[r2SCAN+rVV10 with HSE06 band edges] cubic K2SnCl6(111) contacted by ζ-Fe2N-type W2C(101) (remark: this method failed a lab check: a barrier's change between two metals on one substrate): electron barrier = -0.14 eV, hole barrier = 3.84 eV
[r2SCAN+rVV10] RuAl(110)–BeO(11−20) interface (remark: this method failed a lab check: a work of adhesion's change between two substrates): work of separation = 0.98 J/m², work of adhesion (at most twice the metal's surface energy) = 0.98 J/m², contact angle = 130 degrees
[HSE06 hybrid DFT] tetragonal CuGaSe2(110)/cubic GaAs(110) heterointerface: valence offset (film less substrate) = -0.25 eV
[r2SCAN+rVV10] tetragonal BaTiO3(100) on an InSe(0001) [P-6m2] substrate: work of separation = 0.34 J/m², shortest distance across = 3.07 Å, interface dipole = 0.15 eV
[HSE06 with r2SCAN's spin-orbit shift] 2D heterostructure HfSe3/HfSe2: theoretical lower sheet's gap = 1.132 eV, theoretical upper sheet's gap = 1.053 eV
[r2SCAN+rVV10] Fm-3m PbS(100) on F-43m AlP(110): work of separation = 0.72 J/m², shortest distance across = 2.25 Å, interface dipole = -0.90 eV
[dielectric-dependent PBE0] a-Zn0.6Al0.4O1.2/GaN interface (remark: a learned potential made the glass): theoretical insulator gap = 4.736 eV
[r2SCAN+rVV10 with HSE06 band edges] tetragonal Cu2CdSnS4(001) contacted by tetragonal FePt(001) (remark: this method failed a lab check: a barrier's change between two metals on one substrate): electron barrier = 0.28 eV, hole barrier = 0.79 eV